DFT results

compound, symmetry, case, theory, surface energy [J/m2]
Cr8Co(110) surface, #139, film thickness 11.9 Å, SevenNet-l3i5 (machine-learned potential), 3.47